1. Sr2SnSi2 in Cmmm, no. 65: r2SCAN meta-GGA N(E_F) including spin-orbit coupling 0.30 per eV per atom
2. Tl2U3Te6 in C2/m, no. 12: r2SCAN+rVV10 N(E_F) including spin-orbit coupling 0.40 per eV per atom
3. Ca2TaPt4Ga3 in P-4m2, no. 115: r2SCAN meta-GGA N(E_F) including spin-orbit coupling 0.47 per eV per atom
4. TlBa7(BO3)6 in R-3, no. 148: r2SCAN meta-GGA N(E_F) including spin-orbit coupling 0.37 per eV per atom
5. TiSb in P63/mmc: r2SCAN meta-GGA N(E_F) including spin-orbit coupling 0.49 per eV per atom
6. NiPt12Cu6 in R-3, no. 148: r2SCAN meta-GGA N(E_F) including spin-orbit coupling 0.82 per eV per atom, cohesive energy per atom with spin-orbit coupling (SOC) 4.83 eV per atom
7. NiPt3 in P63/mmc, no. 194: r2SCAN meta-GGA N(E_F) including spin-orbit coupling 1.15 per eV per atom, cohesive energy per atom with spin-orbit coupling (SOC) 5.01 eV per atom
8. Zr2IrCu in P21/m: r2SCAN meta-GGA N(E_F) including spin-orbit coupling 0.47 per eV per atom, cohesive energy per atom with spin-orbit coupling (SOC) 6.00 eV per atom